{"formula": "low-cristobalite SiO2(101) (single-silanol coverage: 4.9 nm⁻²)", "case": "band of the Si-O stretch of OH bonded to Hf and Si (one mode per cell) at the reacting site after the step Hf-O-H* + GaMe3 → Hf-O-GaMe2* + CH4 (earlier: HfCl4 binds at O-H and loses Cl as HCl, then H2O replaces the grafted group's Cl with OH, releasing HCl (three times)), 1.6 nm² cell", "xc": "PBEsol", "remark": "such values missed their lab check in r2SCAN+rVV10; the product may have lower forms", "ω_harm [cm⁻¹]": 827}
{"formula": "diamond cubic Si", "case": "Se_Si–Al_Si, charge 0, spin 1/2, about C3v symmetry, nucleus: Si with 4 Si at 2.36 Å, 3.7 Å from the atom with the most spin, mean of 6 alike", "xc": "HSE06", "remark": "probably depends on the cell's size", "Voronoi spin population of the atom [electrons]": 0.014, "s-orbital spin population in the atom's PAW sphere [electrons]": 0.002, "integrated p spin density inside the atomic PAW sphere [electrons]": 0.001, "d-orbital spin population in the atom's PAW sphere [electrons]": 0.001}
{"formula": "grain-boundary Au in fcc Cu, S11 (113)[1-10] symmetric tilt boundary", "case": "substituting on the most open Cu site, one solute atom per 0.85 nm²", "xc": "r2SCAN", "remark": "this method missed its lab check", "impurity segregation energy with respect to the substitutional position in bulk Cu (negative = attractive) [eV]": -0.26}
{"formula": "TiN", "sg": "#225", "case": "ordered alloy with Nb substituting for 1 of 8 Ti atoms, neutral Ti7NbN8 cell of symmetry Fm-3m", "xc": "r2SCAN", "remark": "good to about 1 Å³", "volume difference from the pure host crystal per niobium atom [Å³]": 2.7}
{"formula": "MoF6 adsorbed on Si-terminated Mo3Si(110) precovered with 5.9 CH3 per nm²", "case": "1.35 nm² cell", "xc": "rev-vdW-DF2", "remark": "the layer rearranges into a higher form than its reference, and a lower one may exist", "q_Bader(ads) [e]": -1.62, "ΔΦ (after minus before adsorption) [eV]": 0.81, "highest harmonic vibrational frequency of the adsorbate [cm⁻¹]": 642}
{"formula": "wurtzite GaN", "sg": "P63mc", "case": "S on N's site next to a vacancy of Ga, charge 0, spin 1, about C1 symmetry, nucleus: S with 3 Ga at 2.25 to 2.29 Å, part of the defect, 3.07 Å from the atom with the most spin", "xc": "DD-PBE0 on HSE06 geometries", "C_Q(³³S) [MHz]": 4.18, "Voronoi spin population of the atom [electrons]": 0.058}
{"formula": "Ga2O3 in the amorphous phase", "case": "hydroxyl's H at an O vacancy holding two H (charge +2)", "xc": "LAK on r²SCAN geometries", "remark": "such values missed their lab check, which had only other elements; a learned potential made the glass", "²H C_Q magnitude (mean of 8 sites) [MHz]": 0.203, "²H C_Q magnitude (min. of 8 sites) [MHz]": 0.122, "²H quadrupole coupling e²qQ/h (C_Q), largest magnitude among 8 sites [MHz]": 0.263, "1σ spread in the magnitude of C_Q(²H) across 8 sites [MHz]": 0.051}
{"formula": "ZB GaAs", "case": "O_As–B_Ga, charge 0, spin 1/2, about C3v symmetry, nucleus: Ga with 4 As at 2.44 to 2.49 Å, 3.9 Å from the atom with the most spin, mean of 6 alike", "xc": "PBEsol on HSE06 geometries", "remark": "this charge is never the stable one; the isotropic part lacks core polarization", "⁶⁹Ga isotropic hyperfine coupling [MHz]": 45.1, "dipolar hyperfine coupling T(⁶⁹Ga) (A∥ = A_iso + 2T) [MHz]": 1.20}
{"formula": "TiO2", "sg": "P42/mnm", "case": "cleavage on the (111) plane, rutile-type structure, a corrugated cut whose sides interlock by 0.24 Å, with O outermost on both sides", "xc": "r2SCAN", "remark": "this cut was chosen for its relaxed work, and a flat one may break fewer bonds", "unrelaxed separation energy at an opening displacement of 0.15 Å [J m-2]": 0.198, "unrelaxed separation energy at an opening displacement of 0.3 Å [J m-2]": 0.659, "unrelaxed separation energy at an opening displacement of 0.45 Å [J m-2]": 1.234, "unrelaxed separation energy at an opening displacement of 0.52 Å [J m-2]": 1.517, "unrelaxed separation energy at an opening displacement of 0.6 Å [J m-2]": 1.841, "unrelaxed separation energy at an opening displacement of 0.8 Å [J m-2]": 2.618}
{"formula": "adsorbate-free m-HfO2(-111)", "case": "reaction Hf(Me2amd)2* + H(Me2amd)(g) → Hf(Me2amd)3* + H* (on O) (Me2amd = N,N'-dimethylacetamidinate) at a top Hf atom (originally bonded to 6 O), 1.31 nm² cell", "xc": "r²SCAN+rVV10", "remark": "not checked against measurements; a state may be metastable; crowded by its periodic images; the last uptake includes an O atom's return to its site", "ΔE_uptake of the ligand [eV]": -0.16}
{"formula": "InGaZnO4 in a low-density amorphous state at 4.75 g/cm³", "case": "O atom (neighbours In at 2.08 Å (which has 5 O), In at 2.08 Å (5 O), In at 2.12 Å (5 O)), defect-free, quenched sample 7, 1 eV broadening, energy scale calibrated to ZnO's measured peak", "xc": "r²SCAN with half a core hole", "remark": "not checked against measurements; a learned potential made the glass", "O K-edge XAS peak cross-section (1st of 3 peaks) [Mb]": 1.54, "cross section at the 2nd of 3 maxima in the O K-edge NEXAFS [Mb]": 0.83, "oxygen K-edge X-ray absorption cross section at peak 3 of 3 [Mb]": 0.56}
{"formula": "Mn on the Si site at the (111) twin boundary in MnP-type NiSi", "case": "2.63 solute atoms per nm²", "xc": "r²SCAN + Landauer transport", "remark": "this method missed its lab check on pure metals' clean boundaries; the solute hardly binds there; the solute's site lies off the boundary plane; the solute changed the boundary's structure; what a magnetic solute adds depends strongly on the functional; may not be converged", "excess specific resistance relative to the clean boundary [fΩ m²]": 0.26, "area-specific resistance [fΩ m²]": 1.81, "mean electron reflection probability [%]": 52.6, "area-normalized Landauer conductance [×10¹⁵ S/m²]": 0.2904}
{"formula": "elementary step COH* + * → OH* + C* on Ir(100)", "xc": "rev-vdW-DF2", "TS C···O distance (bond cleavage) [Å]": 1.97, "ν_imag of the transition state (magnitude, slab frozen) [cm⁻¹]": 295, "Bader charge on the adsorbate in the transition state (net) [e]": -0.71, "ΔE_ZPE‡ for the forward reaction [eV]": -0.04}
{"formula": "ferroelectric orthorhombic HfO2", "case": "O_i defect, net spin 1 μB at charge -1 and 0 μB at charge -2", "xc": "HSE06", "remark": "one charge is never the lowest (negative U); such barriers missed their lab check, and real ones can be far lower", "electron capture barrier E_b (classical, CCD, initial charge state q = -1) [eV]": 0.73, "Marcus electron-capture barrier, q = -1 [eV]": 1.01, "Marcus barrier for hole capture in charge state -2 [eV]": 0.01}
{"formula": "the gas-phase protolysis VCl4 + N2H4 → V(NH2NH)Cl3 + HCl", "xc": "r²SCAN-D4//ωB97X-D3(BJ)", "remark": "the same calculation in ωB97M-V missed its lab check on activation energies; the saddle lies below the separated products", "enthalpy of activation at 298 K (doublet pathway, from separated reactants) [kJ/mol]": -35.2}
{"formula": "cubic BN", "case": "Si_B–C_N, charge +1, spin 1/2, about C3v symmetry, nucleus: N with 3 B at 1.57 Å and 1 Si at 1.69 Å, 2.81 Å from the atom with the most spin, mean of 3 alike", "xc": "DD-PBE0 on HSE06 geometries", "remark": "probably depends on the cell's size", "a_iso(¹⁴N) [MHz]": 1.21, "¹⁴N dipolar HFCC A_dip (A∥ = A_iso + 2A_dip) [MHz]": 1.70, "e²Qq/h (¹⁴N) [MHz]": -0.75, "Voronoi spin population of the atom [electrons]": 0.024}
{"formula": "Se-doped InAlP2 (P4̅m2), 6.25% Se_P, 1.4×10²¹ cm⁻³", "case": "ordered alloy, periodic array of neutral dopants, at the undoped r2SCAN lattice, no spin-orbit coupling", "xc": "LAK on r²SCAN geometries", "remark": "the same calculation in HSE06 missed its lab check", "optical effective mass of the undoped host in the rigid-band approximation at the same electron concentration [mₑ]": 0.489, "unscreened Drude plasma frequency of the pure host with equivalent rigid-band electron doping [eV]": 1.96}
{"formula": "O vacancy close to the o-HfO2(100)/a-SiO2 heterointerface", "case": "4.4 Å into the amorphous SiO2 from interface 1, at a site bonded to 2 Si", "xc": "r2SCAN", "remark": "one site in one model; a metastable level in HSE06; the same calculation in HSE06 missed its lab check", "trap level E_t(+1/0) referenced to E_V of orthorhombic HfO2 [eV]": 3.46}
{"formula": "interfacial W in the Rh(111)/bcc-Ta(110) coincidence-lattice supercell", "case": "one solute atom per 0.75 nm², matched at 6:5 surface cells, rotated by 19.5°, Ta strained by -0.4% and -2.4%", "xc": "r2SCAN", "remark": "not checked against measurements; an idealized interface, with no sites tried inside the Ta", "min E_seg vs. substitutional solute in bulk Rh (E_seg < 0: segregation favored) [eV]": 0.13}
{"formula": "an N vacancy near the interface of HfO2 on GaN(0001)", "case": "0.9 Å into the GaN from interface 2, the N face, (000-1), of GaN against HfO2, at a site bonded to 3 Ga + 1 Hf", "xc": "HISS", "remark": "one site in one model; a metastable level in HSE06; the defect moves or rebonds away from this site; includes a wider rearrangement of the stack; the same calculation in HSE06 missed its lab check", "(+3/+2) charge transition level above the VBM of GaN [eV]": 3.48, "(+2/+1) charge transition level above the VBM of GaN [eV]": 3.44}
{"formula": "a-In–Ga–Zn–O with cation ratio In:Ga:Zn = 5:1:3", "case": "O atom (of a hydroxyl; neighbours In at 2.11 Å (which has 6 O), Zn at 2.13 Å (5 O); H at 1.008 Å; 1.01 Å from the defect) at interstitial H (charge +1; as a hydroxyl; nearest metals In at 2.5 Å, In at 2.6 Å, Zn at 2.6 Å, In at 2.7 Å and Zn at 2.7 Å)", "xc": "LAK with a full core hole on r²SCAN geometries", "remark": "such values missed their lab check; a learned potential made the glass", "O K-edge onset energy relative to that of the same atom in the defect-free cell [eV]": 1.86, "O K-edge absorption centroid shift relative to the same atom without the defect [eV]": 1.51}
{"formula": "subsurface O_i beneath Co/Si-terminated CoSi(100)", "case": "the most weakly bound atom of an adsorbed layer of 5.1 O atoms/nm² (4 per cell), with the others left on the surface, most stable site 2.15 to 4.3 Å deep", "xc": "rev-vdW-DF2", "height of O relative to the top atomic plane of the clean surface [Å]": -2.87, "minimum O–Si interatomic distance [Å]": 1.74, "minimum O–Co interatomic distance [Å]": 1.87, "minimum separation between this O and the remaining O adatoms [Å]": 4.66, "net Bader charge of O [e]": -1.49}
{"formula": "5-atom Al cluster on the bare TiC(100) surface", "case": "lowest flat-lying form", "xc": "r²SCAN+rVV10", "shortest Al-Al bond length in the cluster [Å]": 2.63, "shortest adsorbate–C(surface) distance [Å]": 2.00, "Bader net charge on the supported cluster (positive = electron-deficient) [e]": 3.00, "Hirshfeld net spin population N↑ − N↓ of the cluster [μ_B]": 0.0, "metal–support adhesion energy of the whole cluster, with the free cluster held in its adsorbed shape (positive if bound) [eV]": 10.58}
{"formula": "a-SiO2-coated a-InGaZnO4", "case": "In atom (bonded to 5 O at 1.97 to 2.34 Å; 3.1 Å from the defect's centre; 0.4 Å into the amorphous SiO2 from the interface) at an O vacancy with added H and F (charge +2; 0.3 Å into the amorphous InGaZnO4 from the interface) in a stack", "xc": "HSE06", "remark": "one small model of the interface; includes a wider rearrangement of the stack", "IAO partial charge on In in the ground state [e]": 1.32}